Calculated properties

compound & space group & theory & remark & result \\
\hline
LiCrVO3 & C2/m & r2SCAN+U & - & formation energy -2.30 eV/atom \\
cubic double perovskite La2CoMnO6 & Fm-3m & PBE & - & formation energy -2.41 eV/atom \\
TlTaOCl$_{4}$ & No. 12 & r2SCAN+rVV10 & - & shear modulus 21.7 GPa; Young's modulus 53.3 GPa \\
HfRu$_{2}$Si$_{2}$ & No. 139 & r²SCAN & - & volume 15.3 Å³/atom \\
LuBiO$_{2}$Cl$_{2}$ & No. 129 & r2SCAN+rVV10 & - & volume 17.2 Å³/atom \\
Li$_{2}$ZrN$_{2}$ & No. 164 & the RPA on formation and cohesion (on PBE's orbitals) & - & formation energy by the RPA -1.23 eV per atom; cohesive energy by the RPA 4.91 eV per atom \\
PbMnO$_{3}$ & No. 186 & r2SCAN+U & - & formation energy -1.61 eV/atom \\
Ba2HgTl3 & P3m1 & r²SCAN & - & density 8.76 g/cm³; energy above competing phases 21 meV/atom; cohesive energy 2.31 eV/atom; states at Fermi level 0.75 per eV per atom \\
ScZr$_{2}$ & No. 139 & PBE & - & volume 23.5 Å³/atom \\
LiMn$_{2}$F$_{6}$ & No. 102 & r²SCAN & - & volume 11.7 Å³/atom \\
TaTe2Br6 & P-1 & r2SCAN+rVV10 & - & density 5.19 g/cm³; energy above competing phases 11 meV/atom; cohesive energy 3.22 eV/atom \\
Na5Cu2Cl8 & Immm & r2SCAN+rVV10 & - & density 2.68 g/cm³; energy above competing phases 44 meV/atom; cohesive energy 3.26 eV/atom \\
DyNiSn & Pnma & r²SCAN & 4f moments left out & magnetic moment 0.00 μB/atom \\
Sr$_{2}$NbMoO$_{6}$ & No. 14 & r2SCAN+U & - & magnetic moment 0.00 μB/atom \\
TlNi$_{2}$Se$_{2}$ & No. 139 & r2SCAN+rVV10 & - & density 8.10 g/cm³; energy above competing phases 40 meV/atom; cohesive energy 3.82 eV/atom; states at Fermi level 0.50 per eV per atom \\
SrCaVO$_{4}$ & No. 129 & r2SCAN+U & - & magnetic moment 0.00 μB/atom \\